Task: estimate the BEEF-vdW result for VTaCSe2 (P3m1) (remark: without LO-TO splitting).
Answer: highest zone-center phonon frequency 578 cm-1

Q: What does rev-vdW-DF2 give for Li2GeSe3 (Imm2)?
A: The formation energy is -0.77 eV/atom.

Q: What does r2SCAN+D3(BJ)-ATM give for RbGaH4 (F-43m)?
A: The calculated smallest direct gap is 5.315 eV.

Q: What does DFT-LDA give for WMo2 (P-1) (ε_biax = +1.5% in the (010) plane)?
A: The density of states within about 0.2 eV of the Fermi level is 0.597 states/eV per atom.

Task: estimate the HSE06 hybrid DFT result for Co2NiZnN (P4/mmm).
Answer: elastic constant C13 98.24 GPa, elastic constant C33 323.9 GPa, elastic constant C44 66.95 GPa, largest spin moment on one atom 1.637 μB, Poisson's ratio (Hill average) 0.312 and longitudinal speed of sound in a polycrystal 5.804 km/s

Task: estimate the PET-MAD-S 1.6 (machine-learned potential) result for NaCd2GaSe4 (I-42m).
Answer: formation energy -0.88 eV/atom

Task: estimate the HISS result for TiWMo2Si8 (P4/mmm).
Answer: lowest optical phonon at the zone centre (negative if imaginary) 114.9 cm⁻¹

Q: What does DFT-LDA give for Hg3SSe2 (I-4m2)?
A: The volume is 27.0 Å³/atom.

Task: estimate the PBE0-1/3 result for LiThNSe (R-3m) (+4.5% shear strain between [11-20] and [1-100]).
Answer: calculated smallest direct gap 4.147 eV, energy relative to the unstrained cell 5.568 meV/atom and shear stress 2.097 GPa

Q: What does DFT (PBEsol) give for lithium niobate (LiNbO3) (P-1)?
A: The lowest optical phonon at the zone centre (negative if imaginary) is 101.6 cm⁻¹, the mean electronic relative permittivity is 4.200 and the long-wavelength refractive index (mean over directions) is 2.049.
Experimentally, LiNbO3 (R3c) has an electronic permittivity of 4.5 (single crystal, at 1060 nm, square of refractive index at 1.06 um) and a refractive index of 2.272 (single crystal, at 700 nm).

Task: estimate the MS0 result for germanium monohydride (GeH) (R-3m).
Answer: calculated band gap 1.49 eV

Task: estimate the OFR2 result for Zr8LiPdAg2 (I4/mmm) (+1.5% shear strain between [100] and [001]).
Answer: density of states within about 0.4 eV of the Fermi level 0.744 states/eV per atom

Q: What does TASK give for CaGaPO (P3m1)?
A: The calculated band gap is 2.83 eV.

Q: What does DFT-LDA give for Ti3MoSi2Ge2 (Pmm2)?
A: The volume is 14.7 Å³/atom.

Q: What does DD-r2SCANH give for Mg3BeS4 (R-3m)?
A: The calculated smallest direct gap is 4.396 eV.

Q: What does HISS give for VPtAl2 (P4/mmm)?
A: The lowest optical phonon at the zone centre (negative if imaginary) is 154.4 cm⁻¹.

Q: What does r2SCAN meta-GGA give for GaAl3As2Bi2 (P3m1)?
A: The lowest optical phonon at the zone centre (negative if imaginary) is 32.39 cm⁻¹.

Task: estimate the rev-vdW-DF2 result for Ca2GaSi3 (Pmm2).
Answer: density of states within about 0.2 eV of the Fermi level 0.416 states/eV per atom

Task: estimate the WC result for CuCdGaS3 (Cm) (+3% biaxial strain in the (001) plane, other dimensions held).
Answer: calculated band gap 0.00 eV

Q: What does r2SCAN meta-GGA give for Sc2YAl2N5 (R3m)?
A: The calculated smallest direct gap is 1.512 eV.

Q: What does HSE06 hybrid DFT give for Mg2ZrTi (P4mm) (remark: without LO-TO splitting)?
A: The highest zone-center phonon frequency is 259 cm-1.

Task: estimate the rigid-ion Morse (force field) result for Sn2GeSiO8 (C2/m).
Answer: volume 10.4 Å³/atom

Q: What does DFT (PBEsol) give for Hf3MoC2Si2 (P3m1)?
A: The bulk modulus is 190 GPa.

Task: estimate the MN15-L result for Cd2AgGaTe4 (I-42m).
Answer: calculated smallest direct gap 1.013 eV

Q: What does HSE06 hybrid DFT give for Cr3Mo2WB6 (C2)?
A: The formation energy is -0.23 eV/atom.

Task: estimate the vdW-DF3-opt2 result for Cs4H3Br (Pmmm).
Answer: formation energy -0.68 eV/atom

Task: estimate the DFT (PBEsol) result for WAg8 (I4/mmm) (remark: without LO-TO splitting).
Answer: highest zone-center phonon frequency 165 cm-1

Q: What does HSE06 hybrid DFT give for MnWPt10 (C2/m) (remark: not the ground state)?
A: The spin polarisation near the Fermi level is -10.64 % and the largest spin moment on one atom is 4.404 μB.

Task: estimate the r2SCAN meta-GGA result for ScAsS2 (P1) (remark: without LO-TO splitting).
Answer: highest zone-center phonon frequency 375 cm-1

Q: What does MACE-MPA-0+D3(BJ) (machine-learned potential) give for HfSn2O6 (P-31m)?
A: The volume is 12.2 Å³/atom.

Task: estimate the DFT (PBEsol) result for CsCl-type TiCo (strained +4.5% in shear between [001] and [110]).
Answer: density of states within about 0.2 eV of the Fermi level 1.073 states/eV per atom, mean Fermi velocity 3.162 10⁵ m/s, spin polarisation near the Fermi level 17.74 %, largest spin moment on one atom 0.809 μB, energy relative to the unstrained cell 5.737 meV/atom and shear stress 3.117 GPa

Task: estimate the DSH result for ScInSe2O6F2 (Pm).
Answer: calculated smallest direct gap 6.977 eV